{"compound": "tetragonal Ti₂Ru", "space_group": "I4/mmm", "system": "(100) facet, t_film = 4.6 Å", "method": "r²SCAN+rVV10", "surface energy [J/m2]": 3.07}
{"compound": "monoclinic Ta₃Nb₂VC₆", "space_group": "C2/m", "method": "PET-OMat-S (machine-learned potential)", "bulk modulus [GPa]": 295}
{"compound": "monoclinic Ti₅V₃C₂N₂", "space_group": "Cm", "system": "(010) facet, t_film = 10.2 Å", "method": "LDA", "remark": "doubtful: differences from other cells or methods may come from unequal k-meshes, smearings or other settings", "largest spin moment on one atom [μB]": 1.482}
{"compound": "C54 TiSi2", "space_group": "Fddd", "method": "BEEF-vdW", "density of states within about 0.4 eV of the Fermi level [states/eV per atom]": 0.377}
{"compound": "MnBi2S4", "space_group": "P-1", "system": "Al substituting for Mn (site 2 of 2), 1 in 4", "method": "GGA-PBEsol", "remark": "not the ground state; doubtful: it relaxed to a cell whose proportions differ from the given one's by over 8%", "substitution energy [eV]": -0.73}
{"compound": "cubic VPd₃", "space_group": "Pm3̄m", "system": "Be dopant on a Pd site (Be(Pd)), 1/24 substitution", "method": "r²SCAN", "remark": "doubtful", "density of states within about 0.4 eV of the Fermi level [states/eV per atom]": 0.758, "spin polarisation near the Fermi level [%]": 62.01, "net spin moment of the cell [μB]": 13.47}
{"compound": "tetragonal Ta₄W₅", "space_group": "I4/mmm", "method": "PET-OMAD-S (machine-learned potential)", "lowest optical phonon at the zone centre (negative if imaginary) [cm⁻¹]": 95.04}
{"compound": "Rb2PdHg2Cl8", "space_group": "C2/m", "system": "Se substituting for Cl (1-fold site), 1 in 16", "method": "HSE", "substitution energy [eV]": 1.79}
{"compound": "monoclinic TiSn₂PtSe₈", "space_group": "P2/m", "method": "HSE", "density of states within about 0.4 eV of the Fermi level [states/eV per atom]": 0.130}
{"compound": "orthorhombic SrAu₂SnS₄", "space_group": "I222", "method": "GGA-PBEsol", "remark": "doubtful", "mean electron mass [m_e]": 0.40}
{"compound": "ZrNi2Si2", "space_group": "P4/nmm", "system": "(100) surface, 3.8 Å film", "method": "r²SCAN+rVV10", "remark": "doubtful: it includes the strain energy of another functional's geometry", "surface energy [J/m2]": 2.20}
{"compound": "L12 titanium trialuminide", "space_group": "Pm3̄m", "system": "vanadium dopant on a Ti site, 1/8 substitution", "method": "r²SCAN", "substitution energy [eV]": 0.98}
{"compound": "Pt2NiIn4", "space_group": "R-3m", "system": "(10-11) surface, 7.2 Å film", "method": "GGA-PBEsol", "work function [eV]": 4.21}
{"compound": "orthorhombic HfZr₂Rh₃", "space_group": "Immm", "system": "(001) facet, t_film = 14.9 Å", "method": "r²SCAN+SOC", "remark": "doubtful: it includes the strain energy of another functional's geometry", "surface energy [J/m2]": 1.61}
{"compound": "orthorhombic Ba₂Zn₄Ga₃Ge", "space_group": "C222", "method": "r²SCAN", "density of states within about 0.4 eV of the Fermi level [states/eV per atom]": 0.427}
{"compound": "monoclinic K₄ZnCdPbSn", "space_group": "Cm", "method": "PET-OMAD-S (machine-learned potential)", "transverse speed of sound in a polycrystal [km/s]": 1.455, "elastic Debye temperature [K]": 145.9}